Calculated properties

formula  space group  system  theory  remark  theoretical maximum bandgap in the neighbourhood of the Fermi energy [eV]  theoretical energy of the lowest unoccupied state relative to the highest occupied state [eV]
Sc5In2N7  C2/m  neutral V_N center (next to 1 In and 5 Sc), 42-atom cell  PBE  -  0.558  0.000
LuSH  P4/nmm  neutral V_H center, 24-atom cell  RPBE  doubtful: the moment doesn't fit the electron count, so bands are partly filled on this k-mesh  0.615  0.000
Cd3Se2Te  P3m1  -  rSCAN  -  0.578  0.578
YSc2InN4  I-4m2  neutral Y_Sc center (site 1 of 2), 32-atom cell  HSE06  -  1.740  1.740